Computed values

Q: What does r2SCAN give for the Σ19 (116)[1-10] symmetric tilt grain boundary in bcc W?
A: The closest W-W approach is 2.58 angstrom.